Simulation summary

Calculations on the reaction SiCl3* → SiCl2* + Cl* (decomposition of an adsorbed fragment; the group's Cl moves to a surface Ge atom that is two bonds from its site, and its Si atom bonds to a surface Ge atom that is two bonds from its site) at the two atoms of one dimer (Ge-SiCl3 and Ge-Cl) on Ge-terminated Si(001)-(2×1), clean apart from the reaction site, with Ge as the top atomic layer (2.36 nm² cell) with r2SCAN+rVV10 (remark: a state with two lone dangling bonds may have a lower, spin-polarized form) yield a zero-point correction to the reaction energy of 0.00 eV.
With r2SCAN+rVV10, we obtain for the reaction Ge2H6(g) + Cl* → GeH3* + GeH3Cl(g) (exchange with a surface group; the two bonds swap partners) at a surface Si atom on Cl-covered Si(001)-2×1 (2.36 nm² cell) (remark: other bonds change too; the product isn't quite the equation's) a zero-point correction to the reaction energy (from the separated reactants to the separated products) of -0.05 eV.